Computed values

| compound | case | functional | mean length of the stretching bonds [Å] |
|---|---|---|---|
| α-cristobalite SiO2(101) with 4.9 single silanols per nm² | band of the Si-O stretch of OH bonded to Hf and Si (one mode per cell) at the reacting site before the step O-HfCl3* + H2 → O-HfHCl2* + HCl (earlier: HfCl4 binds at O-H and loses Cl as HCl), 1.6 nm² cell | DFT (PBEsol) | 1.685 |